First-principles data

- InAl3N2P2 [No. 6]: PET-OMat-S (machine-learned potential) K_0 108 GPa